Calculated properties

Ge₅Si₄C(112̄0) surface (No. 160), 3.8-Å-thick slab by LDA -> ionization potential (IP) 4.78 eV
potassium cadmium oxide (K₂CdO₂) (No. 60), (010) surface, 6.1-Å-thick slab by GGA-PBEsol (remark: doubtful: the cells may differ in a second way, such as a distortion that only some of them made, so their differences needn't come from the stated change) -> ionization potential (IP) 2.59 eV
aluminum niobate(001) surface (No. 13), 4.9-Å-thick slab by LDA -> ionization potential (IP) 7.11 eV
ScTlGeBr₆(112̄0) surface (No. 149), 7.0-Å-thick slab by r²SCAN -> ionization potential (IP) 6.96 eV
Sr₃SiCl₂(100) surface (No. 71), 12.2-Å-thick slab by r²SCAN -> ionization potential (IP) 2.33 eV
calcium yttrium selenide (CaY₂Se₄) (No. 74), (110) surface, 8.7-Å-thick slab by HSE -> ionization potential (IP) 5.72 eV
Cd2Hg2ZnSe5 (I-4m2), (100) surface, 8.5 Å film by HSE -> ionization potential (IP) 5.95 eV
sodium tin selenide (Na₄SnSe₄) (No. 114), (001) surface, 7.3-Å-thick slab by GGA-PBEsol -> ionization potential (IP) 5.66 eV
Li5CuO4, (100) film, about 10 Å thick (on the ordered crystal's own axes), with K for the outermost Li by rev-vdW-DF2 -> ionization potential (IP) 1.81 eV
ZrSn₂S₂Se₄, 2D form by SCAN+rVV10 (remark: doubtful) -> ionization potential (IP) 6.37 eV
germanium dioxide(100) surface (No. 62), 9.7-Å-thick slab by PBEsol+D3 -> ionization potential (IP) 6.86 eV
VSe2 (P-6m2), sheet, 1 layer by rVV10 -> ionization potential (IP) 5.69 eV
InGa₃P₃As(112̄0) surface (No. 160), 5.9-Å-thick slab by HSE -> ionization potential (IP) 5.70 eV
UB2O6, neutral O vacancy (next to 1 U) in a sheet, 27-atom cell by r²SCAN (remark: doubtful) -> ionization potential (IP) 5.66 eV
TlO3Cl (R3m), (11-20) surface, 11.9 Å film by r²SCAN -> ionization potential (IP) 7.07 eV
tin zinc oxide (Sn₂ZnO₃) (No. 59), 2D form, 1 monolayer by SOGGA -> ionization potential (IP) 5.22 eV
CsTlTe (P3m1), (11-20) surface, 9.9 Å film by r2SCAN+SOC -> ionization potential (IP) 3.71 eV
AsSeCl (No. 12), 2D form, 3L by LDA -> ionization potential (IP) 6.13 eV
SbGaS₂Te(010) surface (No. 9), 9.3-Å-thick slab by GGA-PBEsol -> ionization potential (IP) 5.45 eV
silver mercury aluminum sulfide (AgHg₂AlS₄) (No. 121), (100) surface, 14.4-Å-thick slab by HISS -> ionization potential (IP) 7.40 eV
potassium ruthenium oxide (KRuO₃) (No. 166), (101̄1) surface, 8.9-Å-thick slab by HSE -> ionization potential (IP) 3.49 eV
AuHS (No. 39), 2D form, 1 monolayer by rVV10 -> ionization potential (IP) 4.77 eV
WSTe, 2D form by HISS -> ionization potential (IP) 5.45 eV
scandium(III) selenide(010) surface (No. 11), 3.8-Å-thick slab by HSE -> ionization potential (IP) 6.66 eV
Nb3TeCl7, neutral Cl vacancy (site 2 of 3) in a sheet, 33-atom cell by HSE (remark: doubtful: differences from other cells or methods may come from unequal k-meshes, smearings or other settings) -> ionization potential (IP) 4.92 eV
K₅HBr₄(001) surface (No. 139), 16.0-Å-thick slab by r²SCAN -> ionization potential (IP) 4.58 eV
SrSbAsO₆(112̄0) surface (No. 149), 7.7-Å-thick slab by GGA-PBEsol -> ionization potential (IP) 7.14 eV
mercury magnesium telluride (HgMgTe₂) (No. 160), (112̄0) surface, 4.6-Å-thick slab by HSE06@PBE -> ionization potential (IP) 5.91 eV
Cu2GeSe2Te (Imm2), (100) surface, 8.1 Å film by r²SCAN -> ionization potential (IP) 4.97 eV
CaAuBi (F-43m), (110) surface, 4.8 Å film by r2SCAN+SOC -> ionization potential (IP) 3.36 eV
MgCu₂SiS₂Se₂(110) surface (No. 42), 13.8-Å-thick slab by N12-SX -> ionization potential (IP) 6.08 eV
Na2CdSiSe4 (I-42m), (100) surface, 11.2 Å film by r²SCAN -> ionization potential (IP) 6.14 eV